Q: What does r2SCAN with half a core hole give for an O atom (of a hydroxyl; neighbours Zn at 2.00 Å (which has 5 O), Zn at 2.05 Å (4 O), In at 2.21 Å (5 O); H at 1.001 Å; 1.0 Å from the defect) at interstitial H (charge +1; as a hydroxyl; nearest metals Zn at 2.4 Å, Zn at 2.4 Å, In at 2.5 Å, Ga at 2.6 Å and Ga at 2.9 Å) in amorphous InGaZnO4 (cooled at 3 K/ps) (1 eV broadening, energy scale calibrated to ZnO's measured peak) (remark: not checked against measurements; a learned potential made the glass; includes a lasting rearrangement of the glass)?
A: The peak absorption cross section at the oxygen K edge (1st peak out of 2) is 1.49 Mb and the O K-edge absorption cross section at the 2nd of 2 peaks is 0.49 Mb.